Simulation summary

IrAl₃ in P6₃/mmc, #194, cadmium at the iridium position (Cd_{Ir}), doped with 5.56% cadmium
functional: r2SCAN meta-GGA
unit cell dimension a: 4.289 Å
c: 7.736 Å
relative change in volume per atom: 0.755 %

Cu2SiSe3 in Cmc21
functional: r2SCAN meta-GGA
unit cell dimension a: 11.56 Å
cell parameter along the b axis: 6.717 Å
c: 6.399 Å

PdCuZnAl in P4mm, #99
functional: r2SCAN meta-GGA
unit cell dimension a: 3.007 Å
c: 5.923 Å

TaNbO₅ in P2/m, #10, chlorine at the oxygen position (Cl_{O}) (site 4 of 6), 1/20 substitution
functional: r2SCAN meta-GGA
unit cell dimension a: 6.410 Å
cell parameter along the b axis: 3.782 Å
c: 7.416 Å
mean dopant–neighbour distance over the 3 closest atoms: 2.576 Å
relative change in volume per atom: 4.246 %

TiCu₆Al in Pmm2, #25, silicon at the aluminum position (Si_{Al}), 1/4 substitution
functional: GGA-PBEsol
unit cell dimension a: 4.253 Å
cell parameter along the b axis: 5.091 Å
c: 4.492 Å
mean dopant–neighbour distance over the 12 closest atoms: 2.559 Å
relative change in volume per atom: -0.423 %

BaNb₇O₉ in P4/mmm, #123, zinc at the niobium position (Zn_{Nb}) (site 3 of 3), 1/14 substitution
functional: r2SCAN meta-GGA
unit cell dimension a: 4.191 Å
c: 12.46 Å
mean dopant–neighbour distance over the 4 closest atoms: 2.217 Å
relative change in volume per atom: -0.372 %

SbAsTe₃ in C2/m, #12, sulfur at the antimony position (S_{Sb}), 1/6 substitution
functional: r2SCAN+D3(BJ)
unit cell dimension a: 14.44 Å
cell parameter along the b axis: 4.154 Å
c: 10.36 Å
mean dopant–neighbour distance over the 6 closest atoms: 3.132 Å
relative change in volume per atom: -1.704 %

Ga₇P₂As₃Sb₂ in P1, #1, beryllium at the gallium position (Be_{Ga}) (site 7 of 7), 1/14 substitution
functional: r2SCAN meta-GGA
unit cell dimension a: 3.987 Å
cell parameter along the b axis: 5.734 Å
c: 14.56 Å
mean dopant–neighbour distance over the 4 closest atoms: 2.342 Å
relative change in volume per atom: -2.169 %